Simulation summary

[DFT (PBE)] NiFe [No. 166], (112̄0)-oriented surface, 4.9 Å film: electronic density of states near the Fermi level (within about 0.2 eV) = 1.037 states/eV per atom, spin polarization P close to the Fermi level = -63.84 %, maximum atom-resolved spin moment = 3.014 μB
[DFT (LDA)] β-GaS [No. 194], sheet, 1 layer: calculated lowest direct band-gap energy E_dir = 2.487 eV; vs experiment: bulk GaS (P63/mmc): smallest direct gap = 2.83 eV (single crystal, 298 K, E0 reflection peak at zone centre, possibly excitonic, same for both polarizations)
[DFT (LDA)] CoNi₂Al₃ [No. 11], (010)-oriented surface, 4.0 Å film: E_vac − E_F = 4.82 eV
[DFT (PBEsol)] ScSi₂NbO₈ [No. 119], In_{Si} defect (site 2 of 2), 1 in 6 (remark: doubtful: it includes the strain energy of another functional's geometry): substitutional energy = 7.82 eV
[DFT (LDA)] Ge5Si2C [P3m1], (11-20) surface, 7.5 Å film: E_vac − E_CBM = 4.63 eV
[SevenNet-l3i5 (machine-learned potential)] ilmenite-type MgGeO₃ [No. 148], neutral V_{Mg} defect, 40-atom cell, from the pure elements: ΔE_f = 7.93 eV
[DFT (PBE)] TaTiRu₂ [No. 123]: cell parameter a = 3.098 Å, lattice parameter c = 6.364 Å, density ρ = 11.71 g cm⁻³, mean nearest-neighbor separation = 2.691 Å, separation of the closest pair of atoms = 2.673 Å
[optB86b-vdW] HfTiS₄, sheet: E_vac − E_VBM = 6.25 eV
[HSE06@PBE] Ca₂NF [No. 166], (112̄0)-oriented surface, 7.1 Å film: E_vac − E_CBM = 1.79 eV
[DFT (PBEsol)] defect chalcopyrite HgGa₂Se₄, Al_{Ga} defect (site 2 of 2), 1 in 10: cell parameter a = 5.741 Å, lattice parameter c = 10.82 Å, mean distance between the dopant and its 4 nearest neighbours = 2.417 Å, atomic volume change ΔΩ/Ω_0 = -0.046 %
[DFT (PBE)] TiMoSi₂ [No. 31], (100)-oriented surface, 5.9 Å film: electronic density of states near the Fermi level (within about 0.2 eV) = 0.756 states/eV per atom
[DFT (PBE)] Li₂CuO₂ [No. 71], neutral V_{O} defect, 25-atom cell, from the pure elements: ΔE_f = 2.59 eV